DFT results

r²SCAN+rVV10 with HSE06 band edges run on 2H-WSe2, potassium replacing tungsten (K_W), Δμ_i = 0 for all elements, relative to the elemental phases (remark: not checked against measurements) finished: formation energy with Fermi level in mid gap = 5.19 eV, most stable charge with Fermi level in mid gap = -1 e